Calculated properties

Q: What does PBEsol give for ScBr₂Cl (Pm, monoclinic)?
A: The mean distance from Sc to its 9 nearest neighbours is 2.929 Å.